formula  system  functional  shortest Zn-Rh distance [Å]  Bader charge of the Zn solute [e]  expansion normal to the boundary, relative to the clean one [Å]
Zn impurity in a Σ3 [1-10](112) symmetric tilt boundary of FCC Rh  substituting for Rh, 2.83 solute atoms per nm²  r²SCAN  2.59  0.49  -0.02